DFT results

- PS3Yb [P2_1/c]: DFT-r2SCAN field gradient Vzz (P) -1.04 ×10²¹ V/m², field gradient's asymmetry (P) 0.75
- plutonium manganese silicide (PuMn2Si2) [I4/mmm]: DFT-r2SCAN field gradient Vzz (Mn) -1.62 ×10²¹ V/m², field gradient's asymmetry (Mn) 0.27, quadrupole coupling size (Mn) 12.9 MHz, highest NQR line (Mn) 3.81 MHz, field gradient Vzz (Si) 1.43 ×10²¹ V/m², field gradient's asymmetry (Si) 0.03
- BaPd2SnSe4 [I-42m]: r²SCAN+rVV10 field gradient Vzz (Ba) -3.13 ×10²¹ V/m², field gradient's asymmetry (Ba) 0.00, quadrupole coupling size (Ba) 17.9 MHz, highest NQR line (Ba) 8.93 MHz, field gradient Vzz (Sn) -2.29 ×10²¹ V/m², field gradient's asymmetry (Sn) 0.00
- Ag2GaS3 [Imm2]: DFT-r2SCAN field gradient Vzz (Ag) 3.67 ×10²¹ V/m², field gradient's asymmetry (Ag) 0.49, field gradient Vzz (Ga) -2.56 ×10²¹ V/m², field gradient's asymmetry (Ga) 0.54, quadrupole coupling size (Ga) 10.6 MHz, highest NQR line (Ga) 5.55 MHz